Computed values

niobium oxide NbO2 (space group I41/a), (110)-oriented surface, slab thickness = 3.4 Å | PBE | surface energy per unit area 1.12 J m⁻²
D019 WCo3 (space group P63/mmc), (0001) surface, 4.1 Å film | PBE | E_vac − EF 4.99 eV